Q: What does DFT-r2SCAN give for an interstitial Ni atom in orthorhombic triiron boride (space group Pnma) (remark: with one B atom pushed out of its site)?
A: The relaxation volume of one Ni interstitial is 15.9 Å^3.

Task: estimate the DFT-r2SCAN result for an interstitial Ni atom in Cd2HgO3 (space group R-3m).
Answer: relaxation volume of one Ni interstitial 15.2 Å^3 and change in total magnetic moment of the cell on adding one Ni atom 1.02 μ_B

Task: estimate the DFT-r2SCAN result for an interstitial Ni atom in GAG garnet.
Answer: relaxation volume of one Ni interstitial 16.5 Å^3 and change in total magnetic moment of the cell on adding one Ni atom 0.00 μ_B

Q: What does DFT-r2SCAN give for an interstitial Ni atom in ZrHf3N4 (space group P63/mmc) (remark: with one N atom pushed out of its site)?
A: The relaxation volume of one Ni interstitial is 20.7 Å^3.

Q: What does DFT-r2SCAN give for an interstitial Ni atom in HfY2N3 (space group Immm)?
A: The relaxation volume of one Ni interstitial is 17.1 Å^3 and the change in total magnetic moment of the cell on adding one Ni atom is 0.00 μ_B.